Calculated properties

| formula | system | functional | remark | core-level W 4f7/2 binding energy (from the Fermi level, calibrated to one measured line) [eV] | core-level W 4f7/2 binding-energy shift (relative to the substrate's own line) [eV] |
|---|---|---|---|---|---|
| bare W(110) | surface W atom (bonded to 10 W, and to Hf of the adsorbate; 0.2 Å below the adsorbate-free surface's top heavy atom) beside intact adsorbed HfBr4, coverage 0.88 per nm² | RPBE ΔSCF on r²SCAN+rVV10 geometries | its lab check passed, but had no case like this; at best metastable, as a reacted form is lower | 30.60 | -0.79 |